Computed values

As1 Ca1 Cu1 (P4/nmm, tetragonal) by DFT-r2SCAN (remark: doubtful: the gap is so narrow that the bands may be crossed or inverted) -> theoretical direct band gap 0.031 eV
Nb6MoPd (Cmmm) by DFT-PBEsol -> volume 16.8 A^3/atom
Ni1 O6 Pt1 Sr2 (P-3m1, trigonal) by LDA+U -> volume 12.4 A^3/atom
LiNbO3-type MgTiO3 by r2SCAN+rVV10 (remark: doubtful) -> m_e* 1.85 m₀
Ir7Ge3Si (P-6m2) by MACE-MPA-0 (machine-learned potential) -> formation energy from the elements -0.05 eV atom⁻¹
C3 Cl3 N3 (C2/c, monoclinic), pressure: 4 GPa by rVV10 -> m_e* 2.19 m₀
C20H8N2S4 (P2_1, monoclinic), pressure: 3 GPa by HSE12 (remark: doubtful) -> hole conductivity effective mass (directional harmonic mean) 1.406 m₀
L12 TiCo3, +1.5% equibiaxial strain in (110) by DFT-r2SCAN (remark: doubtful) -> theoretical band gap 0.00 eV